DFT results

Calculations on 211 MAX phase Zr2AlC with LAK yield a density of states within about 0.4 eV of the Fermi level of 0.312 states/eV per atom. Calculations on trigonal Ga2Al2N3P (space group P3m1) with PBE+D3(BJ) yield a density of states within about 0.4 eV of the Fermi level of 0.068 states/eV per atom. With PBEsol, we obtain for Te substituting for Se in Mg4P2Se (space group P4/mmm) (1 in 4) a density of states within about 0.4 eV of the Fermi level of 0.404 states/eV per atom. Calculations on the O_S defect in tetragonal Pd4S (tetrapalladium sulfide) (space group P-42_1c) (substitution level 1/8) with PBEsol yield a density of states within about 0.4 eV of the Fermi level of 0.626 states/eV per atom. Calculations on Nb3In (space group Pm-3n) with LDA yield a density of states within about 0.4 eV of the Fermi level of 1.295 states/eV per atom. With PBE, we obtain for trigonal Ga4B2P5Sb (space group P3m1) a density of states within about 0.4 eV of the Fermi level of 0.115 states/eV per atom. With vdW-DF-cx, we obtain for hexagonal TaWS2Se2 (space group P-6m2) (remark: doubtful) a density of states within about 0.4 eV of the Fermi level of 0.379 states/eV per atom. With PBEsol, we obtain for trigonal GeSi14C (space group P3m1) a density of states within about 0.4 eV of the Fermi level of 0.080 states/eV per atom. With PBE, we obtain for the Pb_W defect in hexagonal Ta2WMoN4 (space group P-6m2) (substitution level 1/4) a density of states within about 0.4 eV of the Fermi level of 0.396 states/eV per atom. With PBEsol, we obtain for monoclinic Sn3Ge4SiC2 (space group Cm) a density of states within about 0.4 eV of the Fermi level of 0.100 states/eV per atom. Calculations on the Bi_Se defect (next to 3 Nb) in trigonal ScNbS2Se2 (space group P3m1) (substitution level 1/8) with PBE yield a density of states within about 0.4 eV of the Fermi level of 0.476 states/eV per atom. Calculations on the Si_Sb defect in orthorhombic Ag3Sb (space group Pmmn) (doped with 12.5% silicon and biaxially strained by +2% in the (010) plane) with LDA yield a density of states within about 0.4 eV of the Fermi level of 0.262 states/eV per atom. Calculations on the Zn_Pt defect in orthorhombic Ir3Pt (space group Cmmm) (substitution level 1/8) with vdW-DF-cx yield a density of states within about 0.4 eV of the Fermi level of 1.169 states/eV per atom. Calculations on TaNb3P2N2 (space group Pm) with r2SCAN yield a density of states within about 0.4 eV of the Fermi level of 0.393 states/eV per atom. With PBE, we obtain for rhombohedral IrCuAl4 (space group R-3m) a density of states within about 0.4 eV of the Fermi level of 0.369 states/eV per atom. With r2SCAN, we obtain for Sb substituting for Se (next to 2 Pt and 1 Zr) in a sheet of ZrPt2Se3Te3 (16.7% Sb) a density of states within about 0.4 eV of the Fermi level of 0.213 states/eV per atom. Calculations on trigonal TiPt2Se6 (space group P-3m1) with PBE yield a density of states within about 0.4 eV of the Fermi level of 0.289 states/eV per atom. Calculations on monoclinic PtPd2NiSi4 (space group Pm) with RPBE yield a density of states within about 0.4 eV of the Fermi level of 0.288 states/eV per atom. With LDA, we obtain for a neutral In-on-Ga antisite in InGaBAs3 (space group P3m1) (24-atom cell) a density of states within about 0.4 eV of the Fermi level of 0.076 states/eV per atom. With LDA, we obtain for the Se_i^{×} defect in monoclinic ZrSe3 (zirconium triselenide) (space group P2_1/m) (32-atom simulation cell) a density of states within about 0.4 eV of the Fermi level of 0.169 states/eV per atom. With PBE, we obtain for In substituting for Si in Si4Ge3C (space group P-43m) (1 in 16) a density of states within about 0.4 eV of the Fermi level of 0.172 states/eV per atom. Calculations on trigonal MoTaSTe3 (space group P3m1) with PBE+D3(BJ) (remark: doubtful) yield a density of states within about 0.4 eV of the Fermi level of 0.496 states/eV per atom. Calculations on the F_O defect (site 1 of 4) in orthorhombic WTiRu2O8 (space group Cmm2) (dopant: F, 12.5%) with AM05 (remark: doubtful: the average over energy may be far from the value at the Fermi level itself, and can even change the other way) yield a density of states within about 0.4 eV of the Fermi level of 0.325 states/eV per atom. Calculations on the B_C defect (next to 3 Nb and 3 Ta) in rhombohedral Ti2NbTa2C5 (space group R3m) (dopant: B, 20%) with PBEsol yield a density of states within about 0.4 eV of the Fermi level of 0.304 states/eV per atom.